aluminum nitride, C-for-Al substitution (C(Al)), charge -2, spin 1/2, about Cs symmetry, nucleus: Al with 4 N at 1.89 to 1.98 Å and 1 C at 2.13 Å, 2.13 Å from the atom with the most spin, mean of 2 alike by DD-PBE0 on HSE06 geometries (remark: this charge is never the stable one; the isotropic part lacks core polarization) -> ²⁷Al isotropic hyperfine coupling constant -11.5 MHz, b(²⁷Al) = (A∥ − A_iso)/2 2.24 MHz
θ-alumina, Al vacancy adjacent to the O vacancy (V(Al)–V(O)), charge 0, spin 1/2, on the Al site with 4 O at a mean 1.77 Å and the O site with 3 Al at a mean 1.83 Å, about Cs symmetry, nucleus: Al with 4 O at 1.75 to 1.80 Å, 4.32 Å from the atom with the most spin, mean of 2 alike by PBEsol on HSE06 geometries (remark: the isotropic part lacks core polarization) -> ²⁷Al isotropic hyperfine coupling constant 0.64 MHz, b(²⁷Al) = (A∥ − A_iso)/2 0.32 MHz